- monoclinic HfO₂(001) slab supported on non-crystalline SiO₂, added F atom (bonded to 2 Hf at 2.06 to 2.08 Å with an angle of 149°; 0.8 Å into the monoclinic HfO2 from the interface) at an O vacancy with added 2 F (charge -2; 0.2 Å into the amorphous SiO2 from the interface) in a stack: HSE06 ΔSCF (remark: atoms' shifts narrowly missed their lab check; one small model of the interface; atoms move off their sites) core-level F 1s binding energy (from the valence band maximum of monoclinic HfO2, calibrated to one measured line) 681.64 eV
- α-quartz GeO2 in P3121, Pb on Ge's site: r²SCAN with HSE06 band edges 0–0 transition energy for hole capture starting from charge state -2 3.95 eV, lattice reorganization energy λ (h⁺ capture, initial q = -2) 1.13 eV, average phonon energy for hole capture in charge state -2 44 meV, classical activation energy for non-radiative capture of a hole by the defect with charge -2 1.75 eV, 300 K emission peak width (FWHM) for capture of a VBM hole by the -2 charge state 0.63 eV
- one Se atom on free-standing monolayer 1H-WSe2 with two Se vacancies, one in each face and as close as they can be: RPBE-D3(0) on r²SCAN+rVV10 geometries (remark: r2SCAN+rVV10 missed the one such barrier measured; bonds of the sheet break open; only between two bound sites, not for getting free; assumes that the spin changes freely; leaving the opening costs more; changing places with one of the sheet's atoms may be far easier; partly strain, at r2SCAN+rVV10's lattice constant) penetration barrier through the sheet from the landing site 2.84 eV
- otherwise clean GaAs(001)-c(4×4)α, reaction C(CH3)3* → H* + CH2C(CH3)2(g) (β-hydride elimination; the group's β H atom goes to a surface Ga atom that is two bonds from its site) at the two atoms of one dimer (Ga-C(CH3)3 and bare As), the dimer is the middle one of its block, 1.28 nm² cell: rev-vdW-DF2//r²SCAN+rVV10 (remark: not checked against measurements) net reaction energy to the desorbed, separated products 1.61 eV, reaction energy to the adsorbed products, before desorption 0.74 eV, E_des of the gaseous product 0.87 eV
- bixbyite In₂O₃, Mg incorporated on the In sublattice neighboring a vacancy on the In sublattice (Mg_In–V_In), at In sites with 6 O neighbors (average 2.18 Å) and 6 O neighbors (average 2.19 Å), spin moment 2 μB in the 0 charge state and 1 μB in the -1 charge state: r²SCAN (remark: this method missed its lab check) transition level ε(−/0) measured from the VBM 0.85 eV, transition level ε(−/0) measured down from the CBM 0.82 eV
- amorphous multicomponent oxide with In, Ga and Zn cations in a mole ratio of 5:1:3, Ga atom (bonded to 4 O; 2.62 Å from the defect) at interstitial H (charge -1; as a hydroxyl; nearest metals Zn at 2.6 Å, In at 2.6 Å, Ga at 2.6 Å, Zn at 2.6 Å and Ga at 2.7 Å): r²SCAN (remark: not checked against measurements; a learned potential made the glass; it may ionize in a larger cell; metals trap two of the electrons, and in HSE06 such forms are almost never as stable as charge +1; includes a lasting rearrangement of the glass; without the cell's charged background, about 0.2 eV higher per unit of positive charge; with the core hole its sign may differ) ΔE_B(Ga 1s, initial state) with respect to the pristine-film Ga average 0.44 eV, initial-state Ga 1s core-level binding energy shift relative to the same atom in the defect-free structure -0.04 eV
- InGaZnO₄ in P2/m, no. 10, Si incorporated on the Ga sublattice neighboring a vacancy on the In sublattice (Si_Ga–V_In), ordered cation arrangement, at the In site with 6 O nearest neighbours, mean distance 2.19 Å, net magnetization 2 μB in charge state 0 and 1 μB in charge state -1: DD-r²SCAN (remark: one charge is never the lowest (negative U); the same atoms are lower as another defect) configuration-coordinate difference ΔQ between the q = 0 and q = -1 equilibrium geometries 2.99 amu^½ Å, ΔR_max between charge states 0 and -1 0.19 Å
- W(110)-(2×1) with 0.5 ML of O in threefold hollow sites, C atom (in C6H18N3Ti; bonded to 3 H and N; one of 6 alike) of the adsorbed product of the step Ti(NMe2)4 → Ti(NMe2)3* + NMe2*, θ = 0.88 nm⁻²: r²SCAN on r²SCAN+rVV10 geometries (remark: the product may have lower forms) atoms-in-molecules (AIM) charge on C in the ground state 0.34 e, final-state partial charge on C from Bader analysis, including the charge of the core hole -0.79 e, adsorbate Bader electron gain in the core-hole state (overstates charge transfer) 0.46, initial-state C 1s CLS range over like atoms (max − min) 0.31 eV
- amorphous In-Ga oxide (In:Ga = 2:1), In atom (bonded to 5 O; 3.54 Å from the defect) at interstitial H (charge +1; as a hydroxyl; nearest metals In at 2.5 Å, In at 2.5 Å, In at 2.8 Å, In at 3.0 Å and In at 3.1 Å): HSE06 on r²SCAN geometries (remark: such values missed their lab check, which had only other elements; a learned potential made the glass) ¹¹⁵In nuclear quadrupole coupling constant (C_Q) 260 MHz
- ordered Hf₀.₅Zr₀.₅O₂ in Pc, no. 7, Sc incorporated on the Hf sublattice neighboring Sc incorporated on the Hf sublattice (Sc_Hf–Sc_Hf), ordered alloy, lowest-energy configuration for each charge state: r²SCAN (remark: the pair may not be bound; not checked against measurements) transition level ε(2−/0) measured from the VBM 0.49 eV, pressure coefficient of the (0/-2) charge transition level with respect to the valence band edge -5 meV/GPa, linear pressure coefficient of E_CBM − ε(0/-2) 18 meV/GPa
- Ge in Fd3̄m, no. 227, ordered alloy formed by replacing 1 out of every 16 Ge atoms with P, electrically neutral R3m cell of Ge₁₅P, tensile test along [111], fully relaxed apart from the imposed strain: r²SCAN (remark: on a coarse k-mesh that may miss the band edges) HOMO–LUMO gap at the maximum r2SCAN stress (zero if the dopant introduces carriers) 0.00 eV
- AlH(CH₃)₂* → Al(CH₃)₂* + H* on Cl-precovered Al/Co-terminated CoAl(110) (6.6 Cl/nm²), 0.91 nm² of surface per periodic cell: rev-vdW-DF2 (remark: this method puts whole depositions too far uphill) reaction energy with each species adsorbed separately -0.27 eV
- monoclinic HfO2 in P21/c, Ba on Hf's site next to S on O's site, charge -1, spin 1/2, on the O site with 3 Hf at a mean 2.08 Å, about C1 symmetry, nucleus: Ba with 6 O at 2.36 to 2.61 Å and 1 S at 2.97 Å, part of the defect, 2.97 Å from the atom with the most spin: DD-PBE0 on HSE06 geometries (remark: this charge is never the stable one) quadrupole coupling constant eQV_zz/h of ¹³⁷Ba 106 MHz, N↑ − N↓ in the atom's Voronoi cell 0.025 electrons
- TiC in Fm3̄m, no. 225, Sb incorporated on the Ti sublattice (Sb_Ti), Δμ_i ≤ 0 and vacancy E_f ≥ 0 as the only bounds on the rich limits, no limits from other compounds: PBEsol on r²SCAN geometries (remark: not checked against measurements) dissolution energy of Sb from bulk Sb (Ti-rich) 5.76 eV, dissolution energy of Sb from bulk Sb (C-rich) 5.09 eV
- amorphous Ga2O3, O atom (bonded to 3 Ga; to 4 Ga without the defect; 2.82 Å from the defect) at interstitial H (charge +1; as a hydroxyl; nearest metals Ga at 2.3 Å, Ga at 2.4 Å, Ga at 2.7 Å, Ga at 2.7 Å and Ga at 3.0 Å): LAK on r²SCAN geometries (remark: such values missed their lab check; a learned potential made the glass) C_Q (e²qQ/h) of ¹⁷O 4.68 MHz
- CHCHCHCHC* on TiSi₂(131) (C54 phase, Si/Ti termination, cell with a < b < c): optB88-vdW//rev-vdW-DF2 (remark: the same calculation in rev-vdW-DF2 missed its lab check) formation energy referenced to gas-phase CH₄ and H₂ 4.65 eV
- substitutional Ru on the Ti site in amorphous Ti₄₇N₃₃O₂₀, averaged over sites: r²SCAN (remark: not checked against measurements; a learned potential made the glass; sites were chosen for an easy hop of the host's atom) E_b(solute–V_Ti), neighbouring pair, positive for attraction -0.25 eV, difference in vacancy-mediated diffusion activation energy from Ti self-diffusion, taken as barrier difference less vacancy binding energy 0.16 eV
- reaction Co(iPr-amd)2* → Co(CH3CH(CH3)NC(CH2)NCH(CH3)CH3)(iPr-amd)* + H* on Co/Si-terminated CoSi2(110), iPr-amd: N,N'-diisopropylacetamidinate: harmonic transition-state theory on r²SCAN+rVV10//rev-vdW-DF2 (remark: the same calculation in rev-vdW-DF2 missed its lab check on barriers; may be bound too weakly, as this method favours another spin; the barrier may be far too high, as the path may not begin at the reactant's lowest pose) log10 k_f(200 °C) in s⁻¹ 11.0, log10 k_f(300 °C) in s⁻¹ 11.1, log10 k_f(400 °C) in s⁻¹ 11.2, common logarithm of the rate constant of the back reaction in s⁻¹ per site, at 300 °C and unit coverages 7.1, log10 of the reactive sticking probability at 300 °C 0.0
- cubic Y₂O₃, oxygen–yttrium divacancy (V_O–V_Y), charge 0, spin 1/2, on the Y site with 6 O at a mean 2.28 Å, about C1 symmetry, nucleus: Y with 6 O at 2.19 to 2.32 Å, 2.28 Å from the atom with the most spin: r²SCAN on HSE06 geometries (remark: this charge is never the stable one) N↑ − N↓ in the atom's Voronoi cell -0.012 electrons
- SiCl₄* scission to SiCl₃* + Cl* on Si-terminated PtSi (011) (axis convention b < a < c) precovered by 10.1 Pt nm⁻², 1.58 nm² of surface per periodic cell: optB88-vdW//rev-vdW-DF2 (remark: the same calculation in rev-vdW-DF2 missed its lab check on clean surfaces' barriers; the surface itself rearranges; an adsorbed state may be short-lived) E_a,rev (from separately adsorbed products) 1.98 eV
- a-GaZnO (Ga:Zn = 1:5), Zn atom (bonded to 4 O at 1.96 to 2.16 Å), sample 6, generated by quenching, no defect introduced: r²SCAN (remark: such values missed their lab check; a learned potential made the glass) ⁶⁷Zn NMR quadrupolar coupling parameter C_Q 18.3 MHz, quadrupole asymmetry parameter η 0.18
- (101)-oriented α-cristobalite SiO₂ with 4.9 single surface silanol groups per square nanometer, etch step (*NH)SiF2(CH3) + HCl(g) → *NH2 + SiClF2(CH3)(g) (HCl breaking the last Si-N back bond), computational cell spanning 1.63 nm² in the surface plane: HSE06-D3(BJ)//r²SCAN+rVV10 with a ωB97M-V cluster correction (remark: r2SCAN+rVV10 missed its lab check on barriers; a higher saddle may lie on the way; the saddle covers only a later part of the step; the saddle covers only part of the step) E(TS) − E(adsorbed products) 0.57 eV
- O interstitial in 5:1:6 (In:Ga:Zn) amorphous In-Ga-Zn oxide: HSE06 (remark: a learned potential made the glass; not checked against measurements, and a related check on crystals missed) standard deviation of the ε(0/-2) transition level across defect sites 0.14 eV, site-to-site spread (1σ) in the (0/-2) defect level position above E_v 0.13 eV
- the aqueous oxidation of the Si-Si bond of Si(SiH3)(OH)2-SiH3 (a cluster model of silicon) by HOCl, 3 further explicit waters, etchant at 1 mol/L, an alternative to the lowest path found, multistep oxidation: PBE0-D3(BJ)/SMD//B3LYP-D4 (remark: this method missed its lab check; only the oxidant's O transfer was searched, and its Cl transfer may be much faster) activation free energy at 25 °C (largest rise from the reactants or any earlier minimum) 73.7 kJ/mol